DFT results

Calculations on interstitial O at the interfaces of SiO2 on both polar surfaces of GaN (3.0 Å into the GaN from interface 1, the Ga face, (0001), of GaN against SiO2, bonded to 4 Ga at charge +2, bonded to 3 Ga + 1 N at charge 0) with DFT-HSE06 (remark: one site in one model; the defect moves or rebonds away from this site; this method missed its lab check) yield an isotropic 14N hyperfine parameter at the most spin-polarized atom in charge state +1 of 35.4 MHz. With DFT-HSE06, we obtain for a near-interface V_Al in a pseudomorphic Al0.5Ga0.5N/GaN(0001) heterostructure (1.6 Å into Al0.5Ga0.5N from interface 1, Ga-face (0001) GaN against Al0.5Ga0.5N, site bonded to 4 N) (remark: one site in one model; this method missed its lab check) an isotropic 14N hyperfine parameter at the most spin-polarized atom in charge state 0 of 12.9 MHz.